According to DFT (LDA), Cl substituting for Te (site 6 of 8) in Cd3Zn5Te8 (Cm) (1 in 24) (remark: doubtful: it includes the strain energy of another functional's geometry) has a substitution energy E_sub of 0.03 eV. According to r2SCAN+SOC, a magnesium dopant on a zirconium site (Mg_{Zr}) in zirconium monosulfide (P4/nmm, no. 129) (substitution level 1/16) (remark: doubtful) has a substitution energy E_sub of 0.62 eV. According to DFT (r2SCAN), a beryllium dopant on a platinum site (Be_{Pt}) in Pt1 Ti3 (Pm-3n, no. 223) (substitution level 1/8) has a substitution energy E_sub of 2.81 eV. At the r2SCAN+rVV10 level, a niobium dopant on a molybdenum site (Nb_{Mo}) (8-fold site) in Mo4 Ta1 (I4/mmm, no. 139) (substitution level 1/20) shows a substitution energy E_sub of -0.30 eV. According to hybrid DFT (HSE06), Sc substituting for Nb in Y2NbIr3 (P63/mmc) (1 in 6) has a substitution energy E_sub of -0.45 eV. At the BEEF-vdW level, a manganese dopant on a mercury site (Mn_{Hg}) in wurtz-stannite Cu₂HgSiS₄ (substitution level 1/4) (remark: doubtful: it includes the strain energy of another functional's geometry) shows a substitution energy E_sub of -1.42 eV. At the DFT (r2SCAN) level, a tantalum dopant on a vanadium site (Ta_{V}) in Fe1 Ti2 V1 (P4/mmm, no. 123) (substitution level 1/8) shows a substitution energy E_sub of -0.02 eV. According to hybrid DFT (HSE06), a silver dopant on a tellurium site (Ag_{Te}) (site 2 of 5) in Ga7 Te10 (R32, no. 155) (substitution level 1/20) (remark: doubtful) has a substitution energy E_sub of 1.86 eV.